Simulation summary

compound & space group & case & functional & remark & result \\
\hline
Sn$_{6}$SiO$_{8}$ & F$\bar{4}$3m & shear strain of +2.25% between the [110] and [001] directions & r2SCAN+D3(BJ)-ATM & - & mean clamped-ion dielectric constant 4.932 \\
Zr2Pt2GaSb & I-42d & +2.4% uniaxial strain along [110] & DFT (r2SCAN) & doubtful & mean clamped-ion dielectric constant 16.35; directionally averaged long-wavelength refractive index 4.044 \\
BaPbF$_{6}$ (barium hexafluoroplumbate) & R$\bar{3}$m & - & HLE16 & - & mean clamped-ion dielectric constant 2.244; directionally averaged long-wavelength refractive index 1.498; Δn (n$_{e}$ − n$_{o}$) 0.055 \\
RbPN$_{2}$ & I4/mcm & - & DFT (r2SCAN) & - & mean clamped-ion dielectric constant 3.084; directionally averaged long-wavelength refractive index 1.756 \\
HfSnSiGeO$_{7}$ & P1 & - & AK13 & - & mean clamped-ion dielectric constant 3.691; directionally averaged long-wavelength refractive index 1.921 \\
ZnAlSbTe & R3m & -2% uniaxial strain along [1-100] & AK13 & - & mean clamped-ion dielectric constant 8.134; directionally averaged long-wavelength refractive index 2.852 \\
IrNaAg$_{2}$H$_{6}$ & Fm$\bar{3}$m & - & DFT (r2SCAN) & - & mean clamped-ion dielectric constant 5.189; directionally averaged long-wavelength refractive index 2.278; Δn (n$_{e}$ − n$_{o}$) 0.000 \\
PbMgAsP & I2$_{1}$2$_{1}$2$_{1}$ & - & AK13 & doubtful & mean clamped-ion dielectric constant 10.12; directionally averaged long-wavelength refractive index 3.180 \\
CdHe2HfF6 & Fm-3m & on the lattice of CdHe2TiF6 & EV93 & - & mean clamped-ion dielectric constant 2.083; directionally averaged long-wavelength refractive index 1.443; Δn (n$_{e}$ − n$_{o}$) 0.000 \\
Zn$_{3}$SeTe$_{2}$ & I$\bar{4}$m2 & - & DFT (PBEsol) & doubtful & mean clamped-ion dielectric constant 8.772; κ$_{l}$,avg (300 K) 11.58 W m⁻¹ K⁻¹; κ$_{L}$ perpendicular to c at 300 K 12.57 W m⁻¹ K⁻¹; mean phonon thermal conductivity κ$_{ph}$ at 300 K, excluding phonon-isotope scattering 11.99 W m⁻¹ K⁻¹; directionally averaged long-wavelength refractive index 2.962 \\
InCuSrS$_{3}$ & Cmcm & - & DFT (PBEsol) & doubtful & mean clamped-ion dielectric constant 8.730; directionally averaged long-wavelength refractive index 2.955 \\
BaAgAuF6 & C2 & - & DFT (PBEsol) & doubtful & mean clamped-ion dielectric constant 5.635; directionally averaged long-wavelength refractive index 2.374 \\
Cs4AgI3 & Cmmm & at 2 GPa & DFT (r2SCAN) & - & mean clamped-ion dielectric constant 3.290; directionally averaged long-wavelength refractive index 1.814 \\
In2AlBP4 & I-42m & - & DFT (PBEsol) & doubtful & mean clamped-ion dielectric constant 11.23; directionally averaged long-wavelength refractive index 3.351 \\
TlPbNaBr$_{6}$ & P312 & - & DFT (PBEsol) & - & mean clamped-ion dielectric constant 4.396; directionally averaged long-wavelength refractive index 2.097 \\
AgTeO & P1 & -2% (001) biaxial strain & DFT (PBEsol) & doubtful & mean clamped-ion dielectric constant 11.79; directionally averaged long-wavelength refractive index 3.433 \\